Calculated properties

When a 5-atom W cluster on bare CoSi2(111), ending in a Si-Co-Si trilayer (unreacted with the surface) is calculated with RPBE (remark: the same calculation in r2SCAN+rVV10 missed its lab check; rests on an intact structure that is metastable against reacting with the surface), the energy of the heaped or upright form less the flat-lying form is -0.61 eV.
When the reaction AlHCl* → AlCl* + H* on Al-terminated RuAl(100) is calculated with harmonic transition-state theory on rev-vdW-DF2 (remark: this method missed its lab check on barriers), the log10 of the forward rate constant in s⁻¹ (200 °C) is 4.1, the log10 of the forward rate constant in s⁻¹ (300 °C) is 5.7, the log10 of the forward rate constant in s⁻¹ (400 °C) is 6.8 and the log10 of the backward rate constant in s⁻¹ (300 °C, per site at unit coverages) is 10.4.
When the hydrogen interstitial (H_i) in the vicinity of the interface between HfO2/SiO2 and Si0.75Ge0.25(001) coherently strained to silicon (defect 0.4 Å deep in Si0.75Ge0.25 from interface 4, bottom (001) face adjoining SiO2, attached to 2 Si when its charge is +1 and 1 Si when it is -1) is calculated with HSE06 hybrid DFT (remark: one site in one model; one charge is only metastable; its depth differs with its charge; this method missed its lab check), the transition level above valence band of Si0.75Ge0.25 (0/-1) is -0.81 eV, the transition level below conduction band of Si0.75Ge0.25 (0/-1) is 1.73 eV, the transition level above valence band of amorphous HfO2 (0/-1) is 2.69 eV, the transition level below conduction band of amorphous HfO2 (0/-1) is 2.86 eV, the transition level above valence band of amorphous SiO2 (0/-1) is 3.26 eV and the transition level below conduction band of amorphous SiO2 (0/-1) is 4.21 eV.
When a Ga atom (bonded to 5 O; 3.42 Å from the defect) at interstitial H (charge -1; as H on metal; nearest metals Ga at 1.7 Å, Ga at 1.8 Å, Ga at 2.6 Å, Ga at 3.2 Å and Ga at 3.4 Å) in Ga2O3 (amorphous) is calculated with LAK on r2SCAN geometries (remark: such values missed their lab check; a learned potential made the glass; usually not the lowest form at this charge; the sign means little, as η is near 1), the quadrupole coupling C_Q of ⁷¹Ga is 13.6 MHz.
We ran r2SCAN+rVV10 on an N atom (in C6H17HfN2O; bonded to 2 C and Hf; one of 2 alike) of the adsorbed product of the step O-Hf(NEtMe)3* + H2O → O-Hf(NEtMe)2(OH)* + HNEtMe (earlier: Hf(NEtMe)4 binds at O-H and loses NEtMe as HNEtMe) on hydroxylated α-Al2O3(0001) surface with 15.3 bridging OH groups per nm² (coverage = 0.73/nm2) (remark: the product may have lower forms) and found that its shortest bond length N-C is 1.44 Å, its longest bond length N-C is 1.45 Å, its bond length N-Hf is 2.05 Å and its height above the adsorbate-free surface's top heavy atom is 2.8 Å.
We ran LC-ωPBE-D3(BJ)/SMD//B3LYP-D4 on the breaking of the Ga-O bond in a cluster model of Ga2O3, Ga(OH)2(H2O)-OGa(OH)2(H2O), on reaction with HBr in the aqueous phase (microsolvated by 3 additional H2O, c(preassociated etchant) = 1 mol/L, entering ligand first adds to the metal center) (remark: this method missed its lab check; includes the metal's uptake of water; the metal may hold too few waters; forms with a further bridge, which can be much lower, were left out) and found that its Gibbs energy of the reactant complex relative to the separated reactants (25 °C) is -10.0 kJ/mol, its Gibbs energy of the intermediate relative to the separated reactants (with the bond whole and a new group other than water on the metal, 25 °C) is -42.9 kJ/mol, its Gibbs energy of the second transition state relative to the separated reactants (Ga-O breaks, 25 °C) is -4.9 kJ/mol and its Gibbs energy of the product complex relative to the separated reactants (25 °C) is -33.3 kJ/mol.
When an O atom (of a hydroxyl; neighbours Zn at 2.03 Å (which has 4 O), In at 2.16 Å (5 O), In at 2.41 Å (6 O); H at 1.019 Å; 1.02 Å from the defect) at interstitial H (charge +1; as a hydroxyl; nearest metals Zn at 2.4 Å, Zn at 2.4 Å, In at 2.7 Å, In at 2.8 Å and In at 2.8 Å) in In-Ga-Zn oxide (amorphous, 2:1:3 metal atomic ratio) is calculated with r2SCAN meta-GGA (remark: such values missed their lab check; a learned potential made the glass), the quadrupole coupling C_Q of ¹⁷O is 4.10 MHz and the field-gradient asymmetry η is 0.65.
When H_N in wurtzite aluminium nitride (at the chemical-potential limit giving the lowest formation energy, Δμ(H) = -0.71 eV, Δμ(N) = -3.26 eV (elemental references)) is calculated with r2SCAN with HSE06 band edges (remark: an unsure finite-size correction; not checked against measurements), the formation energy with Fermi level at valence band top (charge -3) is 19.76 eV.
When an O atom (neighbours In at 2.05 Å (which has 5 O), In at 2.09 Å (6 O), In at 2.16 Å (6 O); 2.6 Å from the defect) at interstitial H (charge -1; as H on metal; nearest metals In at 1.7 Å, Ga at 2.4 Å, In at 2.6 Å, In at 3.1 Å and In at 3.2 Å) in InGaZnO4 (amorphous) is calculated with r2SCAN meta-GGA (remark: not checked against measurements; a learned potential made the glass; usually not the lowest form at this charge; without the cell's charged background, about 0.2 eV higher per unit of positive charge; with the core hole its sign may differ), the initial-state O 1s binding-energy shift (relative to its element's mean in the defect-free film) is -0.52 eV and the initial-state O 1s binding-energy shift (relative to the same atom without the defect) is -0.94 eV.
When hunchunite (Au2Pb) (r2SCAN-relaxed structure) is calculated with PBEsol + Boltzmann transport with a constant relaxation time (remark: the same calculation in r2SCAN missed its lab check on Hall coefficients for a constant mean free path), the ordinary weak-field Hall coefficient at 295 K (negative if electron-like) is -27.8 ×10⁻¹⁰ m³/C.
When the Si_i-Sb_Si complex in c-elemental silicon (charge 0, spin 1/2, about Cs symmetry, nucleus: Si with 4 Si at 2.32 to 2.37 Å, 5.08 Å from the atom with the most spin, mean of 2 alike) is calculated with HSE06 hybrid DFT (remark: the isotropic part lacks core polarization), the principal ²⁹Si hyperfine value (smallest in size) is -39.6 MHz, the principal ²⁹Si hyperfine value (middle in size) is -39.8 MHz and the principal ²⁹Si hyperfine value (largest in size) is -50.0 MHz.
When wz-GaN with a cation-site Yb concentration of 16.7% (fully relaxed Ga40Yb8N48 supercell, one special quasi-random structure) is calculated with r2SCAN meta-GGA (remark: not checked against measurements), the static permittivity perpendicular to c (at fixed strain) is 10.22 and the static permittivity along c (at fixed strain) is 11.96.
We ran PBEsol + transition-state theory with r2SCAN vibrations on a single Zr vacancy at the mixed Al/Zr-terminated ZrAl(001) surface (CrB type) (bulk-truncated surface) (remark: the same calculation in r2SCAN missed its lab check on pure metals' adatoms; its lowest form is Al vacancy plus Al on Zr's site; uses lower magnetic states in which it wasn't relaxed; this ideal face wouldn't be stable in equilibrium) and found that its log10 of the defect's own diffusion coefficient in cm²/s at 300 °C (along [100]) is -19.0, its log10 of the surface mass-transport diffusivity δD in cm³/s at 100 °C (along [100], stoichiometric crystal) is -45.8, its log10 of the surface mass-transport diffusivity δD in cm³/s at 300 °C (along [100], stoichiometric crystal) is -32.9 and its log10 of the surface mass-transport diffusivity δD in cm³/s at 400 °C (along [100], stoichiometric crystal) is -29.3.
When cobalt at a Σ7 (321)[-111] symmetrical tilt grain boundary in body-centered cubic tungsten (W-site substitution, solute areal density 1.06 nm⁻²) is calculated with DFT (PBEsol) (remark: the functionals differ on the solute's moment), the magnetic moment of the Co solute is 0.00 μB.
When the gas-phase reaction In(nPr)Cl2 → InHCl2 + propene is calculated with ωB97M(2)//PBE0-D3(BJ) (remark: not checked against measurements), the activation enthalpy at 298 K (one step) is 189.6 kJ/mol.
We ran rev-vdW-DF2 on an adlayer of CH3O on Si-terminated NiSi2(111) (1.15 nm² cell) (remark: the surface itself rearranges) and found that its work function (8.7 per nm²) is 3.61 eV, its mean Bader charge per adsorbate (8.7 per nm²) is -0.80 e, its work function (9.5 per nm²) is 3.32 eV and its mean Bader charge per adsorbate (9.5 per nm²) is -0.80 e.
When the N_O-Al_Hf complex in monoclinic hafnium(IV) oxide (space group No. 14) (minimum-energy configuration at every charge state) is calculated with HSE06 hybrid DFT (remark: the pair may not be bound; not checked against measurements), the change in formation energy at a hydrostatic volume change of -1.5% (charge -2, Fermi level at the valence band top) is 2 meV, the change in formation energy at a hydrostatic volume change of +1.5% (charge -2, Fermi level at the valence band top) is 27 meV, the change in formation energy at -2% biaxial strain in the (001) plane (charge -2, Fermi level at the valence band top) is -83 meV, the change in formation energy at +2% biaxial strain in the (001) plane (charge -2, Fermi level at the valence band top) is 28 meV, the change in formation energy at -1% strain under uniaxial stress along [100] (charge -2, Fermi level at the valence band top) is 82 meV and the change in formation energy at +1% strain under uniaxial stress along [100] (charge -2, Fermi level at the valence band top) is -80 meV.
When H2O2-mediated Sc–O bond scission in the Sc2O3 model cluster Sc(OH)2(H2O)-OSc(OH)2(H2O) in water without cleavage of the etchant's O–O bond (microsolvated by 3 extra waters, 1 mol/L etchant, metal binds the entering ligand first) is calculated with LC-ωPBE-D3(BJ)/SMD//B3LYP-D4 (remark: this method missed its lab check; includes the metal's uptake of water; the metal may hold too few waters; forms with a further bridge, which can be much lower, were left out), the Gibbs energy of the product complex relative to the separated reactants (25 °C) is -40.6 kJ/mol.
We ran HSE06 on r2SCAN+rVV10 geometries on a vacancy of O at the 180° domain wall on (100) in polar orthorhombic (Pca21) Hf0.5Zr0.5O2 (with the tetragonal pattern reversed and the polar layers in register, cations ordered in planes that alternate along c, charge 0, defect at (0.25, 0.75, 0.25) of the non-polar parent's cell, 3-fold O site, one defect per 51 Å² of wall) (remark: not checked against measurements; the two domains differ here, though by symmetry they shouldn't; the wall doesn't stay at some places; the wall slides freely from some places) and found that its binding energy to the wall (positive if they attract) is 0.300 eV.
When polar orthorhombic (Pca21) Hf0.5Zr0.5O2 with Y on 6.25% of the cation sites, Ti on 3.12% of the cation sites and compensating vacancies on 1.56% of the O sites (stress-free, one quasi-random Zr15Hf14Y2TiO63 cell, uniform polarization reversal through the tetragonal structure) is calculated with r2SCAN+rVV10, the volume per cation site (at the transition state) is 33.67 Å³ and the computed band gap (at the transition state) is 3.2 eV.
When the gas-phase DEA process e⁻ + Rh(PF3) → Rh + PF3⁻ is calculated with r2SCAN-D4//ωB97X-D3(BJ) (remark: not checked against measurements; a ground state's spin is unsure; an atom's spin-orbit lowering may be too small), the thermochemical threshold energy at 0 K is 2.50 eV.
We ran r2SCAN meta-GGA on silicon hopping between interstitial positions in Ti2AlC (space group No. 194) and found that its Bader charge of Si (in the lowest state) is -2.63 e, its magnetic moment of Si (in the lowest state) is 0.0 μB, its relaxation volume (in the lowest state) is 7.4 Å³, its shortest Si-Al distance (in the lowest state) is 2.35 Å and its shortest Si-Ti distance (in the lowest state) is 2.81 Å.
We ran a mean-field microkinetic model on optB88-vdW//rev-vdW-DF2 (worse than guessing on published processes) on Al3Ti grown by thermal ALD on Al-terminated Al3Ti(110) with sequential pulses of TiBr4 and then Al(CH3CH(CH2)CH3)3 (doses: 10 Pa for 2 s then 100 Pa for 10 s, with 5 s purges) (remark: this model missed its lab check; the cycles deposit an excess of the co-reactant's metal, off the film's composition; the co-reactant alone keeps depositing its own metal; the outcome rests on a by-product's vapour pressure, which is very unsure) and found that its net Al growth per cycle (200 °C) is 1000 atoms/nm² and its net Ti growth per cycle (200 °C) is 2.6 atoms/nm².
When the Zn(OAc)⁺ + OAc + 2e⁻ channel in electron ionization of gas-phase Zn(OAc)2 is calculated with r2SCAN-D4//ωB97X-D3(BJ) (remark: not checked against measurements), the thermochemical threshold energy at 0 K is 12.18 eV.
We ran HSE06 on r2SCAN+rVV10 geometries on layered hexagonal Al0.75Sc0.25N doped with 4.17 cat% La, held flat (fully relaxed Al34Sc12La2N48 supercell, one special quasi-random structure) (remark: not checked against measurements) and found that its energy relative to the wurtzite phase is 169.1 meV per formula unit.
When the reaction HF(g) → F(surface) + 1/2 H2(g) on initially unpassivated NiAl(110) with fluorine adsorbed to an areal density of 17.3 atoms/nm² (0.92 nm² surface cell) is calculated with rev-vdW-DF2//r2SCAN+rVV10 (remark: r2SCAN+rVV10 missed its lab check; a rebuilt layer, which a real surface needn't reach), the mean reaction energy (from zero up to this coverage) is -1.53 eV.
We ran PBEsol ΔSCF on r2SCAN+rVV10 geometries on an O atom (in AlClHO; bonded to H and Al; accepting an H bond from O) of the adsorbed product of the step O-AlCl2* + H2O → O-AlCl(OH)* + HCl (earlier: AlCl3 monomer binds at O-H and loses Cl as HCl) on hydroxylated α-cristobalite SiO2(101) (single silanols, 4.9 OH/nm²) (coverage = 0.61/nm2) (remark: not checked against measurements; the product may have lower forms) and found that its core-level O 1s binding-energy shift (relative to O bonded to 2 H in gaseous H2O) is -1.84 eV.
We ran r2SCAN meta-GGA on B_Si in 4H-carborundum (space group No. 186) (4H, hexagonal Si site, charge state -1) and found that its displacement of B from the lattice site is 0.00 Å.
When the gas-phase silylation Ni(CH2CHCH2)Cp + Si2H6 → Ni(SiH3)Cp + SiH3CH2CHCH2 is calculated with transition-state theory with Eckart tunneling on PW6B95-D3(BJ)//ωB97X-D3(BJ) (remark: not checked against measurements; needs a change of spin, so may be far slower), the log10 of the rate constant in cm³ molecule⁻¹ s⁻¹ (100 °C, singlet path, high-pressure limit) is -22.7, the log10 of the rate constant in cm³ molecule⁻¹ s⁻¹ (200 °C, singlet path, high-pressure limit) is -21.0, the log10 of the rate constant in cm³ molecule⁻¹ s⁻¹ (300 °C, singlet path, high-pressure limit) is -19.8 and the log10 of the rate constant in cm³ molecule⁻¹ s⁻¹ (400 °C, singlet path, high-pressure limit) is -19.0.
When tricarbonyl(2,3-dimethylbutadiene)ruthenium adsorbed on β-Si3N4(0001) with 6.0 NH2 and 6.0 NH per nm² (molecularly adsorbed at 0.67 per nm²) is calculated with HSE06-D3//r2SCAN+rVV10 (remark: not checked against measurements), the adsorption energy (negative if bound) is -0.65 eV.
When the removal of one iodine atom from an isolated AlI2 molecule to leave AlI is calculated with CCSD(T)//ωB97X-D3(BJ) (remark: not checked against measurements), the bond dissociation energy at 0 K is 1.58 eV.
When the gas-phase dissociative electron attachment e⁻ + NiF(acac) → Ni(acac) + F⁻ (acac: acetylacetonato) is calculated with B2GP-PLYP-D3(BJ)//ωB97X-D3(BJ) (remark: not checked against measurements), the thermochemical threshold energy at 0 K is 0.82 eV.